bare wurtzite ZnO(10-10), ordered monolayer of the sulfonic acid C4H10O3S (R-SO3H → RSO3* + H*, R = butyl, H* on a surface anion) by BEEF-vdW on rev-vdW-DF2 geometries (remark: this kind of calculation missed its lab check) => packing density with the lowest energy per molecule (out of 2.39, 2.98 and 3.98) 2.98 molecules/nm²
OH-terminated amorphous SiO$_{2}$ (4.1 OH nm⁻²), band of the O-H stretch of hydrogen-bonded OH bonded to Si (the lower in wavenumber of 2 such; one mode per cell) at the reacting site before the step O-H* + SiMe3(OMe) → O-SiMe2(OMe)* + CH4, 1.5 nm² cell by r²SCAN+rVV10 (remark: not checked against measurements; one small patch, and a learned potential made the glass) => infrared intensity (per cell, field normal to the surface) 30 km/mol